Calculated properties

Cu24MgAl7S32 [Cm] by DFT-r2SCAN → width of the clear window above the lowest plasmon 0.28 eV, width of the hyperbolic range of photon energy 0.00 eV, chroma C* 30, lightness L* 33, redness a* 30, yellowness b* 5
hexagonal Ti3CaN4 [P6_3/mmc] by DFT-r2SCAN → width of the clear window above the lowest plasmon 0.00 eV, width of the hyperbolic range of photon energy 0.13 eV, chroma C* 10, lightness L* 49, redness a* 5, yellowness b* -9
Li15Mg9Pd11AgSn12 [P3m1] by r²SCAN+rVV10 → width of the clear window above the lowest plasmon 0.00 eV, chroma C* 42, lightness L* 54, redness a* 37, yellowness b* -20, least plasma energy over polarisations 4.58 eV
orthorhombic Si3As2Se8 [Pccm] by DFT-r2SCAN → width of the clear window above the lowest plasmon 0.40 eV, width of the hyperbolic range of photon energy 1.75 eV, chroma C* 30, lightness L* 66, redness a* 11, yellowness b* 28